First-principles data

When 15R-ZnS [R3m] (+1.2% uniaxial strain along [11-20]) is calculated with DFT (r2SCAN), the mean transverse strain is -0.349 %.
We ran DFT (r2SCAN) on Sn₃Ge₂C [I4̄m2, tetragonal] (+1% uniaxial strain parallel to [001]) and found that its mean transverse strain is -0.299 %.
When Hf2V3Pt [R-3m] (-0.75% uniaxial strain along [0001]) is calculated with DFT (r2SCAN), the mean transverse strain is 0.261 %.
When AgInGeSe₄ [I4̄, tetragonal] (+1.5% uniaxial strain parallel to [001]) is calculated with hybrid DFT (HSE06), the mean transverse strain is -0.536 %.
When TiTa₂Nb₃ [P4/mmm, tetragonal] (-1.5% uniaxial strain parallel to [110]) is calculated with DFT (r2SCAN), the mean transverse strain is 0.626 %.
We ran DFT (r2SCAN) on Mo2Ag2Cu [I4mm] (+0.8% uniaxial strain along [001]) and found that its mean transverse strain is -0.260 %.
When ZrCoNiSi₂ [I4̄m2, tetragonal] (+2% uniaxial strain parallel to [001]) is calculated with DFT (r2SCAN), the mean transverse strain is -0.661 %.
We ran hybrid DFT (HSE06) on In₃AlP₂As₂ [P3m1, trigonal] (-4.5% uniaxial strain parallel to [11̄00]) and found that its mean transverse strain is 1.220 %.
When SbAsN₆ [R3, rhombohedral] (+0.5% uniaxial strain parallel to [112̄0]) is calculated with DFT (r2SCAN), the mean transverse strain is -0.152 %.
When Hf₂Cr₃Mn [R3̄m, rhombohedral] (+3.6% uniaxial strain parallel to [112̄0]) is calculated with DFT (r2SCAN), the mean transverse strain is -1.125 %.
We ran DFT (r2SCAN) on CaLa2Ga3 [P4/mmm] (-1.2% uniaxial strain along [001]) and found that its mean transverse strain is 0.487 %.
We ran DFT (r2SCAN) on chalcopyrite silver aluminum telluride (-0.8% uniaxial strain parallel to [110]) and found that its mean transverse strain is 0.269 %.
We ran DFT (r2SCAN) on InGa₅BAs₇ [R3m, rhombohedral] (-3% uniaxial strain parallel to [0001]) and found that its mean transverse strain is 0.653 %.
When Hf₄TiS₆Se₄ [P3m1, trigonal] (+0.5% uniaxial strain parallel to [11̄00]) is calculated with r2SCAN+D3(BJ), the mean transverse strain is -0.097 %.
When 4H-silicon carbide [P6₃mc, hexagonal] (+1.6% uniaxial strain parallel to [112̄0]) is calculated with DFT (r2SCAN), the mean transverse strain is -0.216 %.
We ran DFT (r2SCAN) on Al3P2Sb [P3m1] (-0.8% uniaxial strain along [11-20]) and found that its mean transverse strain is 0.190 %.
We ran DFT (r2SCAN) on GaAl₂P₂Sb [I4̄m2, tetragonal] (-3.6% uniaxial strain parallel to [001]) and found that its mean transverse strain is 1.206 %.
We ran DFT (r2SCAN) on In₂SnPb [I4̄m2, tetragonal] (+2% uniaxial strain parallel to [010]) and found that its mean transverse strain is -0.849 %.
We ran DFT (r2SCAN) on In₇P₂As₃Sb₂ [R3m, rhombohedral] (-2.25% uniaxial strain parallel to [11̄00]) and found that its mean transverse strain is 0.660 %.
We ran DFT (r2SCAN) on ordered Ir₃Si₀.₅Ge₀.₅ [I4̄2m, tetragonal] (+0.75% uniaxial strain parallel to [001]) and found that its mean transverse strain is -0.238 %.
When Pt₂CoAl₃ [P4/mmm, tetragonal] (-1.5% uniaxial strain parallel to [110]) is calculated with DFT (r2SCAN), the mean transverse strain is 0.552 %.
We ran DFT (r2SCAN) on α-boron [R3̄m, rhombohedral] (+0.75% uniaxial strain parallel to [112̄0]) and found that its mean transverse strain is -0.112 %.
We ran DFT (r2SCAN) on stannite-type Cu₂ZnSiTe₄ (-0.75% uniaxial strain parallel to [110]) and found that its mean transverse strain is 0.210 %.
When delafossite copper aluminum oxide [R3̄m, rhombohedral] (+1.6% uniaxial strain parallel to [112̄0]) is calculated with DFT (r2SCAN), the mean transverse strain is -0.269 %.
When AlBP₂ [P3m1, trigonal] (+1.5% uniaxial strain parallel to [11̄00]) is calculated with DFT (r2SCAN), the mean transverse strain is -0.243 %.
We ran DFT (r2SCAN) on beta-cristobalite silica [I4̄2d, tetragonal] (-2% uniaxial strain parallel to [110]) and found that its mean transverse strain is 0.040 %.
When ordered Mg₀.₅Zn₀.₅O [I4₁/amd, tetragonal] (-1.6% uniaxial strain parallel to [001]) is calculated with DFT (r2SCAN), the mean transverse strain is 0.534 %.
We ran hybrid DFT (HSE06) on ordered W₀.₅Mo₀.₅O₃ [R3m, rhombohedral] (-1% uniaxial strain parallel to [0001]) and found that its mean transverse strain is 0.296 %.
We ran DFT (r2SCAN) on Ga₂AlNP₂ [I4̄m2, tetragonal] (-1.5% uniaxial strain parallel to [001]) and found that its mean transverse strain is 0.494 %.
We ran DFT (r2SCAN) on YScIn2N4 [P4mm] (-2% uniaxial strain along [001]) and found that its mean transverse strain is 0.670 %.
When wurtzite BP [P63mc] (+1.6% uniaxial strain along [0001]) is calculated with DFT (r2SCAN), the mean transverse strain is -0.060 %.
We ran DFT (r2SCAN) on Sc6O [P-31m] (-3% uniaxial strain along [0001]) and found that its mean transverse strain is 0.643 %.